Calculated properties

Zn4Ge3Mo3O16 (Pmc2_1, no. 26)
functional: r²SCANh
volume per atom: 10.6 Å³/atom